Simulation summary

Compound	Case	Theory	Remark	Total energy referenced to the bulk monoclinic (P21/c) crystal and isolated H2O molecules at T = 0 K [meV per cation]
vacuum-separated ZrO2 (011) slab containing 8 cation planes and constructed from the nonpolar orthorhombic structure (space group Pbcn)	indexed in a 5.0 × 5.6 × 5.2 Å basis, double-sided H2O adsorption, 2 per side per 38 Å² cell	LDA on r2SCAN+rVV10 geometries	not checked against measurements; the Pbcn crystal isn't quite a minimum; it may have no barrier to the lower form; only metastable	257.4
a free-standing (112) film of 8 cation layers cut from tetragonal (P42/nmc) Hf0.5Zr0.5O2	indexed on a 3.6 × 3.6 × 5.2 Å cell, Hf and Zr in alternate planes, with 1 H2O taken up on each face per 37 Å² cell	one-shot HSE06 on r2SCAN+rVV10 orbitals and geometries	not checked against measurements; it may have no barrier to the lower form; only metastable	290.4
freestanding (-111)-oriented monoclinic HfO2 (P21/c) thin film with a thickness of 3 cation layers	each surface carrying 4 added H2O per 44 Å²	LDA on r2SCAN+rVV10 geometries	not checked against measurements	-380.8